Computed values

According to r2SCAN, Sc2VCo3 in P63/mmc has a V–Co nearest-neighbor distance of 2.40 Å and a Sc–Co nearest-neighbor distance of 2.73 Å.

According to HSE06, Na3VO3S in R3c has a calculated minimum direct band gap of 4.37 eV and a bandgap calculated with spin–orbit coupling (SOC) of 4.35 eV.

At the HSE06 level, NaCeO2 in I41/amd shows a calculated E_gap of 2.6 eV.

At the HSE06 level, Hg11Ga4As4Br16 in C2/m shows a calculated E_gap of 2.0 eV.

At the r2SCAN level, SrNiZrS3 in Cmcm shows a Ni–S nearest-neighbor distance of 2.26 Å, a Zr–S nearest-neighbor distance of 2.57 Å and a Sr–S nearest-neighbor distance of 2.93 Å.

According to r2SCAN, ThRhP in P63/mmc has a reflectance at a wavelength of 450 nm of 55 %, a reflectance at a wavelength of 550 nm of 44 %, a reflectance at a wavelength of 633 nm of 39 % and a reflectance at a wavelength of 650 nm of 39 %.

According to r2SCAN, BaAg2ZnF8 in P-1 has a calculated E_gap of 1.1 eV.

At the r2SCAN level, Ba2NiRhIn6 in R-3m shows a Ni NQCC (absolute value) of 2.23 MHz, a highest pure quadrupole resonance frequency of nickel of 1.11 MHz, an EFG Vzz (In) of -20.2 ×10²¹ V/m², a (Vxx − Vyy)/Vzz at the In site of 0.02, an In NQCC (absolute value) of 378 MHz and a highest pure quadrupole resonance frequency of indium of 63.0 MHz.

At the r2SCAN level, Zr4PdAl in I422 shows a spectral width of the hyperbolic regime of 0.00 eV and an average interband ε₂ between 800 and 2500 nm of 60.

According to r2SCAN+U+rVV10, CaFe2Cl6 in C2/m has a m*_DOS,h of 5.9 m₀, a Nv at room temperature of 3.6e+20 cm⁻³ and an energy separation to the next valence band of the same spin of 0.14 eV.

At the HSE06 level, rossite CaV2O6·4H2O shows a calculated minimum direct band gap of 4.72 eV and a bandgap calculated with spin–orbit coupling (SOC) of 4.58 eV.

At the r2SCAN level, Sc3HfPd4 in R-3m shows a calculated E_gap of 0.0 eV.